Computed values

- ZrTaNb4N6 [P3m1], W substituting for Nb (site 4 of 4), 1 in 16: GGA-PBEsol substitution energy 2.17 eV
- Cu2 Ga1 Hf2 [P4/mbm], Ga-site Ge, substituted fraction x = 1/6: GGA-PBEsol substitution energy -0.19 eV
- La8 N1 P3 S3 [R-3m], P-site Se, substituted fraction x = 1/6: r2SCAN+SOC (remark: doubtful: it includes the strain energy of another functional's geometry) substitution energy -0.82 eV
- Ti2NbCo6Pt3 [Pm], Ni substituting for Pt (next to 8 Co, 2 Nb and 2 Ti), 1 in 6: r²SCAN (remark: doubtful: the cells may be in different spin or electronic states, so their differences needn't come from the stated change) substitution energy -0.73 eV
- Rb2NaAsF6 [Fm-3m], Mg substituting for Na, 1 in 4: GGA-PBEsol substitution energy 0.51 eV
- Pt2 Sn2 Zn3 [P6₃/mmc], Sn-site Mg, substituted fraction x = 1/12: PET-OMat-S (machine-learned potential) substitution energy -0.41 eV
- C4 Hf1 Nb3 [Cmmm], Nb-site Sc (site 1 of 2), substituted fraction x = 1/12: MACE-MPA-0 (machine-learned potential) substitution energy -0.32 eV
- ZnS [Cm], C substituting for S (site 4 of 5), 1 in 20: HSE (remark: doubtful: it includes the strain energy of another functional's geometry) substitution energy 6.94 eV
- La2 N1 Sn1 Y1 [P2/m], Y-site Sc, substituted fraction x = 1/6: mBEEF (remark: doubtful: it includes the strain energy of another functional's geometry) substitution energy 0.15 eV
- Mg2 Pt9 Y1 [P4/mmm], Mg-site Sn, substituted fraction x = 1/4: r²SCAN substitution energy 0.74 eV
- S2 Se4 Zr3 [P3m1], Se-site N (site 4 of 4), substituted fraction x = 1/16: PET-OMat-S (machine-learned potential) (remark: doubtful: it includes the strain energy of another functional's geometry) substitution energy 1.10 eV
- Au1 Ba1 Cu1 [P-6m2], Au-site Ag, substituted fraction x = 1/8: PET-OMat-S (machine-learned potential) substitution energy 0.85 eV
- Ag1 B1 C4 N4 [P-43m], B-site Sb, substituted fraction x = 1/4: WC (remark: doubtful: it includes the strain energy of another functional's geometry) substitution energy 4.05 eV
- Hf1 N3 Ti1 Zr1 [P-6m2], N-site O (next to 3 Hf, 2 N and 3 Ti), substituted fraction x = 1/24: MACE-MPA-0 (machine-learned potential) substitution energy -1.85 eV
- Ni1 O3 Sn1 [R3c], Ni-site Fe, substituted fraction x = 1/8: GGA-PBEsol substitution energy -0.41 eV
- Ge1 Hf3 Ru4 [Pmmm], Ge-site As, substituted fraction x = 1/4: optB88-vdW (remark: doubtful: it includes the strain energy of another functional's geometry) substitution energy 0.48 eV
- G-phase MnAl₁₂, Mn-site Pb, substituted fraction x = 1/4: GGA-PBEsol substitution energy 4.57 eV
- Cu2 Ga1 Pt5 [Pbam], Cu-site Pd, substituted fraction x = 1/8: HSE substitution energy 0.30 eV
- Ge1 Pd5 Sn1 [P4/mmm], Sn-site Cd, substituted fraction x = 1/4: PET-MAD-S 1.6 (machine-learned potential) substitution energy 0.48 eV
- Mg1 S1 Se5 Zn5 [Cm], Zn-site Sb (site 1 of 5), substituted fraction x = 1/15: r²SCAN substitution energy 3.23 eV
- orthorhombic Cu₂GeSe₃ [Imm2], Ge-site Pt, substituted fraction x = 1/5: HSE substitution energy 1.30 eV
- M'-LuTaO₄, Lu-site Sr, substituted fraction x = 1/4: PET-OMat-S (machine-learned potential) substitution energy 4.10 eV
- ordered Mg₀.₁₂₅Cd₀.₁₂₅Hg₀.₇₅S [P-42m], S-site Te (next to 1 Cd and 3 Hg), substituted fraction x = 1/16: PET-MAD-S 1.6 (machine-learned potential) substitution energy 0.39 eV
- Zr5Ge3 [P63/mcm], Mn substituting for Zr (8-fold site), 1 in 20: r²SCAN substitution energy 1.27 eV